Computed values

| compound | symmetry | system | functional | remark | result |
|---|---|---|---|---|---|
| HfNbTi₂Si₄ (hafnium niobium titanium silicide) | No. 47 | at 4 GPa | LDA | - | near-Fermi-level density of states (DOS, window half-width ≈ 0.2 eV) 0.556 states/eV per atom |
| Mo₄SeTe₇ | No. 156 | - | PBEsol | doubtful: it includes the strain energy of another functional's geometry | ΔEf -0.32 eV atom⁻¹ |
| Sr | Im-3m | - | r²SCAN | - | near-Fermi-level density of states (DOS, window half-width ≈ 0.2 eV) 1.438 states/eV per atom; mean Fermi velocity ⟨vF⟩ 2.934 10⁵ m/s; C11 10.39 GPa; C12 10.11 GPa; C44 10.55 GPa |
| CsRbSn₂Br₆ (cesium rubidium tin bromide) | No. 123 | +3% biaxial strain in the (100) plane | PET-OMat-S+D3(BJ) (machine-learned potential) | - | strain energy 10.99 meV atom⁻¹; average of the two in-plane principal stresses (tension taken as positive) 1.385 GPa |